First-principles data

[r2SCAN] monoclinic Nb6SiC3 in #11: mean ε2 of the transitions between bands from 800 to 2500 nm = 45.0, mean absorption of a small sphere in water from 700 to 1350 nm = 4.3 μm² per μm³, mean absorption of a small sphere in water from 400 to 700 nm = 12.9 μm² per μm³
[r2SCAN] La2Rh4Zn3 in R-3m: formation energy = -0.45 eV/atom
[r2SCAN] orthorhombic HfTiN in #65: volume = 13.8 Å³/atom
[G0W0 with spin-orbit coupling] orthorhombic Cs3Na2I5 in #71: calculated band gap = 5.83 eV